Computed values

crystal	space group	system	method	result
Tb₂Rh₅P₂	#123	-	r2SCAN	formation enthalpy -1.1 eV atom⁻¹
IrP₃O₉	#9	-	HSE06	formation enthalpy -1.9 eV atom⁻¹
GeSiB₂As₄O₁₃	#1	-	HSE06	ε(0) 4
CuAlSi₂As₄	#112	-	DD-r²SCANH with spin-orbit coupling	smallest vertical gap relative to the band gap Eg, both from DD-r2SCANH 0.32 eV
Ti₃O₃N₂	#63	-	HSE06	mean atomic volume 11 Å^3/atom
Ag₂Ti₂VO₆(PO₄)	#33	temperature: 300	r²SCAN+rVV10	c-axis phonon thermal conductivity κph at T = 300 K (Boltzmann transport equation, r²SCAN meta-GGA) 1.03 W/(m·K)
WC-type chromium monocarbide	-	(30-31) slab, spin polarization neglected	r2SCAN	E_surf 3.3 J m⁻²
Zn3BeAl8O16	P63mc	-	r2SCAN	magnetic moment per atom 0.0 Bohr magnetons per atom